Calculated properties

compound	case	method	remark	result
amorphous InZnO_x (In/Zn = 2/1)	O atom (bonded to 4 In at 2.12 to 2.22 Å), defect-free, quenched sample 1	HSE06 on r2SCAN geometries	such values missed their lab check; a learned potential made the glass	¹⁷O NMR quadrupolar coupling parameter C_Q -2.59 MHz
bare (110)-oriented tungsten surface	C atom (in CH3; bonded to 3 H, and to 3 W of the surface; one of 2 alike) of reacted GaMe3 (split into CH3Ga (on W) and 2 × CH3 (on W)), coverage 0.88 per nm²	RPBE ΔSCF on r2SCAN+rVV10 geometries	its lab check passed, but had no case like this; other products may be lower	C 1s BE (vs. EF, one-point calibration to experiment) 284.43 eV
a-HfO2 with an OH site density of 6.7 sites/nm²	HfI4 adsorbed on a full inhibitor layer of ethanol (bound by EtOH + OH* → C2H5O* + H2O; 5.9 per nm²), less one molecule per cell,, 1.19 nm² cell	transition-state theory on HSE06-D3(BJ)//r2SCAN+rVV10	not checked against measurements; one patch of a glass that a learned potential made; with estimated vibrations	Arrhenius activation energy of molecular desorption at 250 °C 1.06 eV; log10 of the rate constant for non-dissociative desorption in s⁻¹ at 150 °C 5.1; log10 of the rate constant for non-dissociative desorption in s⁻¹ at 250 °C 7.6; log10 of the rate constant for non-dissociative desorption in s⁻¹ at 350 °C 9.2
clean (100) surface of TiN	reaction Ru(tmm)(CO)3 → Ru(tmm)(CO)2* + CO* (Ru(tmm)(CO)3 = tricarbonyl(trimethylenemethane)ruthenium) at a full inhibitor layer of butylamine (bound by BuNH2 → C4H10N* + ½ H2; 5.6 per nm²), 1.78 nm² cell	rev-vdW-DF2//r2SCAN+rVV10	not checked against measurements; from a constrained structure, not a true saddle; its electronic state is in doubt	surface reaction barrier starting from the adsorbed state 4.27 eV